1. Ti4NbN5 (R-3m), neutral Nb-on-Ti antisite (site 2 of 2), 40-atom cell, from the pure elements: PBEsol defect formation enthalpy ΔH$_{f}$ 1.4 eV
2. In$_{2}$YAlN$_{4}$ (P3m1), neutral missing aluminum atom (V$_{Al}$), biaxially strained by +1.5% in the (0001) plane (ordered-cell indices), supercell of 32 atoms, chemical potentials of the pure elements: PET-OMat-S (machine-learned potential) defect formation enthalpy ΔH$_{f}$ 6.7 eV
3. K$_{2}$PtBr$_{4}$ (P4/mmm), neutral missing platinum atom (V$_{Pt}$), biaxially strained by +2.4% in the (001) plane (ordered-cell indices), supercell of 28 atoms, chemical potentials of the pure elements: MACE-MPA-0 (machine-learned potential) defect formation enthalpy ΔH$_{f}$ 1.5 eV
4. Ta3NbSi4C8 (P3m1), neutral Ta vacancy (site 1 of 3), 48-atom cell, from the pure elements: PET-MAD-S 1.6 (machine-learned potential) defect formation enthalpy ΔH$_{f}$ 4.6 eV